First-principles data

| formula | symmetry | case | theory | result |
|---|---|---|---|---|
| Al3Ni3Ru2Si2 | Amm2 | - | r²SCAN | average volume per atom 12 Å^3/atom |
| Al7Ti | P2/m | neutral Al_Ti, 32-site supercell | HISS | DOS near EF (about ±0.4 eV) 0.355 states/eV per atom |
| AgSrBa2 | Pnma | - | r²SCAN | ΔHf -0.1 eV/atom |
| As2SSe2 | R-3m | neutral Li_i, relative to the pure elements, supercell of 35 atoms | r2SCAN+D3(BJ) | ΔEf -1.0 eV |